Simulation summary

Formula, Symmetry, Method, Result
CmSb3O9, Cmcm, DFT-r2SCAN, conduction-band density-of-states effective mass 0.34 m_0; effective density of states for electrons at T = 300 K 4.9e+18 cm^-3; energy offset of the next same-spin conduction band 1.21 eV; m_h* 2.4 m_0; hole DOS effective mass 3.7 m_0; N_v at 300 K 1.8e+20 cm^-3
Al₁₃S₂₁Tl₃, Cm, DFT-r2SCAN, conduction-band density-of-states effective mass 2.1 m_0; effective density of states for electrons at T = 300 K 7.7e+19 cm^-3; energy offset of the second conduction band from the first 0.00 eV; m_h* 8.8 m_0; hole DOS effective mass 5.5 m_0; N_v at 300 K 3.2e+20 cm^-3
Ba₂NpO₆Sr, P2₁/c, DFT-r2SCAN, conduction-band density-of-states effective mass 15 m_0; effective density of states for electrons at T = 300 K 1.5e+21 cm^-3; energy offset of the next same-spin conduction band 0.00 eV; hole DOS effective mass 33 m_0; N_v at 300 K 4.8e+21 cm^-3; valence-band separation E_v1 − E_v2 within the VBM spin channel 0.00 eV
F₆HfSr, Cmme, DFT-r2SCAN, conduction-band density-of-states effective mass 9.8 m_0; effective density of states for electrons at T = 300 K 7.7e+20 cm^-3; energy offset of the second conduction band from the first 0.08 eV; m_h* 3.9 m_0; hole DOS effective mass 4.5 m_0; N_v at 300 K 2.4e+20 cm^-3
Cs₂Se₃Th, C2/m, r2SCAN+rVV10, conduction-band density-of-states effective mass 2.4 m_0; effective density of states for electrons at T = 300 K 9.3e+19 cm^-3; energy offset of the second conduction band from the first 0.13 eV; m_h* 1.6 m_0; hole DOS effective mass 1.8 m_0; N_v at 300 K 5.9e+19 cm^-3
Cd2GeBr6, P-31m, r2SCAN+rVV10, conduction-band density-of-states effective mass 0.41 m_0; effective density of states for electrons at T = 300 K 6.6e+18 cm^-3; energy offset of the second conduction band from the first 0.67 eV; m_h* 1.2 m_0; hole DOS effective mass 1.2 m_0; N_v at 300 K 3.1e+19 cm^-3
Ba₃N₈PuRe₂, P-3m1, DFT-r2SCAN, conduction-band density-of-states effective mass 5.6 m_0; effective density of states for electrons at T = 300 K 3.4e+20 cm^-3; energy offset of the next same-spin conduction band 0.32 eV; m_h* 3.9 m_0; hole DOS effective mass 4.1 m_0; N_v at 300 K 2.1e+20 cm^-3
AlEuF₅, Immm, DFT-r2SCAN, conduction-band density-of-states effective mass 0.35 m_0; effective density of states for electrons at T = 300 K 5.2e+18 cm^-3; energy offset of the next same-spin conduction band 1.11 eV; spin splitting between the conduction band edges 0.31 eV; valence-band separation E_v1 − E_v2 within the VBM spin channel 0.00 eV
C3H5N9, P-1, r2SCAN+rVV10, conduction-band density-of-states effective mass 3.0 m_0; effective density of states for electrons at T = 300 K 1.3e+20 cm^-3; energy offset of the second conduction band from the first 0.48 eV; m_h* 6.8 m_0; hole DOS effective mass 6.7 m_0; N_v at 300 K 4.4e+20 cm^-3
AgCl₈Pd₃, C2/m, r2SCAN+rVV10, conduction-band density-of-states effective mass 9.5 m_0; effective density of states for electrons at T = 300 K 7.3e+20 cm^-3; energy offset of the next same-spin conduction band 0.75 eV; m_h* 2.0 m_0; hole DOS effective mass 2.0 m_0; N_v at 300 K 7.1e+19 cm^-3
K5Eu2Si4O13F, P21/m, DFT-r2SCAN, conduction-band density-of-states effective mass 8.7 m_0; effective density of states for electrons at T = 300 K 6.5e+20 cm^-3; energy offset of the next same-spin conduction band 0.00 eV; spin splitting between the conduction band edges 3.78 eV; m_h* 35 m_0; hole DOS effective mass 8.2 m_0
C2H3KN4O4, P21/c, r2SCAN+rVV10, conduction-band density-of-states effective mass 12 m_0; effective density of states for electrons at T = 300 K 1e+21 cm^-3; energy offset of the second conduction band from the first 0.00 eV; m_h* 6.6 m_0; hole DOS effective mass 8.2 m_0; N_v at 300 K 5.9e+20 cm^-3
CdH₆I₂N₂, C2/m, r2SCAN+rVV10, conduction-band density-of-states effective mass 0.32 m_0; effective density of states for electrons at T = 300 K 4.5e+18 cm^-3; energy offset of the second conduction band from the first 1.41 eV; m_h* 1.1 m_0; hole DOS effective mass 2.5 m_0; N_v at 300 K 1e+20 cm^-3
BaCu₂Se₄Zr, I222, r2SCAN+rVV10, conduction-band density-of-states effective mass 0.97 m_0; effective density of states for electrons at T = 300 K 2.4e+19 cm^-3; energy offset of the second conduction band from the first 0.25 eV; m_h* 0.58 m_0; hole DOS effective mass 0.66 m_0; N_v at 300 K 1.3e+19 cm^-3
CLi₃NiO₇P, P2₁/m, r2SCAN+U, conduction-band density-of-states effective mass 24 m_0; effective density of states for electrons at T = 300 K 3e+21 cm^-3; energy offset of the next same-spin conduction band 0.00 eV; m_h* 17 m_0; hole DOS effective mass 12 m_0; N_v at 300 K 9.9e+20 cm^-3
In₂MoO₁₀Te₂, P2₁/c, r2SCAN+rVV10, conduction-band density-of-states effective mass 2.5 m_0; effective density of states for electrons at T = 300 K 9.7e+19 cm^-3; energy offset of the second conduction band from the first 0.00 eV; m_h* 12 m_0; hole DOS effective mass 11 m_0; N_v at 300 K 9.7e+20 cm^-3
CdNpO₈Pa₂, I-4m2, DFT-r2SCAN, conduction-band density-of-states effective mass 7.2 m_0; effective density of states for electrons at T = 300 K 4.9e+20 cm^-3; energy offset of the next same-spin conduction band 0.04 eV; m_h* 19 m_0; hole DOS effective mass 14 m_0; N_v at 300 K 1.3e+21 cm^-3
ClCs₆F₂H₃, C2/m, r2SCAN+rVV10, conduction-band density-of-states effective mass 0.66 m_0; effective density of states for electrons at T = 300 K 1.3e+19 cm^-3; energy offset of the second conduction band from the first 0.10 eV; m_h* 16 m_0; hole DOS effective mass 14 m_0; N_v at 300 K 1.3e+21 cm^-3
Sb₃Sr₂Zn₂, C2/m, r2SCAN+rVV10, conduction-band density-of-states effective mass 0.64 m_0; effective density of states for electrons at T = 300 K 1.3e+19 cm^-3; energy offset of the second conduction band from the first 0.07 eV; m_h* 0.32 m_0; hole DOS effective mass 0.80 m_0; N_v at 300 K 1.8e+19 cm^-3
B₂NaO₆RaSc, R-3, DFT-r2SCAN, conduction-band density-of-states effective mass 0.75 m_0; effective density of states for electrons at T = 300 K 1.6e+19 cm^-3; energy offset of the second conduction band from the first 0.49 eV; m_h* 1.8 m_0; hole DOS effective mass 2.5 m_0; N_v at 300 K 1e+20 cm^-3
BiO₁₉Ta₇, P-6c2, DFT-r2SCAN, conduction-band density-of-states effective mass 7.7 m_0; effective density of states for electrons at T = 300 K 5.4e+20 cm^-3; energy offset of the second conduction band from the first 0.00 eV; m_h* 3.2 m_0; hole DOS effective mass 6.2 m_0; N_v at 300 K 3.8e+20 cm^-3
ordered Ba₀.₂₅Sr₀.₇₅Cl₂, Pm-3m, r2SCAN+rVV10, conduction-band density-of-states effective mass 1.2 m_0; effective density of states for electrons at T = 300 K 3.3e+19 cm^-3; energy offset of the second conduction band from the first 0.00 eV; m_h* 1.2 m_0; hole DOS effective mass 4.2 m_0; N_v at 300 K 2.2e+20 cm^-3
InSbTe3, R3m, r2SCAN+rVV10, conduction-band density-of-states effective mass 0.79 m_0; effective density of states for electrons at T = 300 K 1.8e+19 cm^-3; energy offset of the second conduction band from the first 1.75 eV; m_h* 0.39 m_0; hole DOS effective mass 1.3 m_0; N_v at 300 K 3.6e+19 cm^-3
C₂₂H₁₂Cl₂N₂O, P-1, r2SCAN+rVV10, conduction-band density-of-states effective mass 5.7 m_0; effective density of states for electrons at T = 300 K 3.4e+20 cm^-3; energy offset of the second conduction band from the first 0.00 eV; hole DOS effective mass 16 m_0; N_v at 300 K 1.6e+21 cm^-3; energy separation between the two highest valence bands 0.00 eV